Calculated properties

Crystal	Space group	Case	Theory	Remark	Result
MgGeAs<sub>2</sub>	I-42d	Nb-for-Mg substitution, on 1 of 10 sublattice sites	r2SCAN meta-GGA	-	a 5.939 Å; lattice parameter c 11.21 Å; avg. dopant–NN distance (4 neighbors) 2.525 Å; ΔV/V (per-atom volumes) 0.231 %
GdB2	-	(11-20) film, about 8 Å thick	DFT (PBEsol)	-	a 3.904 Å; unit cell dimension b 5.657 Å; avg. NN distance r<sub>NN</sub> 2.035 Å; thickness d from the bottommost to the topmost atom 6.830 Å
CaPtAl3	Fmm2	-	r2SCAN meta-GGA	-	a 5.976 Å; unit cell dimension b 5.982 Å; lattice parameter c 10.98 Å; density 5.349 g/cm³; avg. NN distance r<sub>NN</sub> 2.621 Å; average distance from Ca to its 16 nearest neighbors 3.349 Å
ZrCu<sub>2</sub>Si<sub>2</sub>	Fmmm	-	r2SCAN meta-GGA	-	a 5.295 Å; unit cell dimension b 5.297 Å; lattice parameter c 10.17 Å; density 6.394 g/cm³; avg. NN distance r<sub>NN</sub> 2.424 Å; average distance from Cu to its 8 nearest neighbors 2.493 Å
yuanjiangite (AuSn)	-	Y-for-Au substitution, on 1 of 16 sublattice sites	r2SCAN meta-GGA	-	a 4.365 Å; lattice parameter c 5.705 Å; avg. dopant–NN distance (8 neighbors) 3.040 Å; ΔV/V (per-atom volumes) 2.338 %
Cu<sub>4</sub>As<sub>4</sub>ClF<sub>19</sub>	P1	-	r2SCAN+D3(BJ)	not the ground state	a 6.898 Å; unit cell dimension b 8.110 Å; lattice parameter c 8.164 Å
La<sub>2</sub>Ni<sub>4</sub>GeP<sub>3</sub>	Cmm2	Sb-for-P substitution (site 3 of 3), on 1 of 9 sublattice sites	r2SCAN meta-GGA	-	a 5.765 Å; unit cell dimension b 5.788 Å; lattice parameter c 9.787 Å; avg. dopant–NN distance (5 neighbors) 2.601 Å; ΔV/V (per-atom volumes) 2.556 %
Sc<sub>2</sub>ZnGa	P4/mmm	Al-for-Ga substitution, on 1 of 8 sublattice sites	r2SCAN meta-GGA	-	a 4.710 Å; lattice parameter c 3.342 Å; avg. dopant–NN distance (8 neighbors) 2.918 Å; ΔV/V (per-atom volumes) 0.277 %
PuRu2Si2	I4/mmm	La substituting for Pu, 1 in 5	DFT (PBEsol)	-	a 4.124 Å; lattice parameter c 9.702 Å; avg. dopant–NN distance (16 neighbors) 3.194 Å; ΔV/V (per-atom volumes) 1.359 %
Pb<sub>4</sub>S<sub>3</sub>Se	Fmm2	-	r2SCAN meta-GGA	-	a 8.534 Å; unit cell dimension b 12.03 Å; lattice parameter c 8.591 Å
Ti<sub>4</sub>RuFe<sub>3</sub>	P4/mmm	-	r2SCAN meta-GGA	-	a 2.976 Å; lattice parameter c 11.88 Å; density 7.259 g/cm³; avg. NN distance r<sub>NN</sub> 2.569 Å; closest atom–atom distance 2.561 Å
LaAu<sub>4</sub>ZnAl<sub>2</sub>	R-3m	Sn-for-Zn substitution, on 1 of 4 sublattice sites	r2SCAN meta-GGA	-	a 4.373 Å; lattice parameter c 28.68 Å; avg. dopant–NN distance (8 neighbors) 2.873 Å; ΔV/V (per-atom volumes) 2.671 %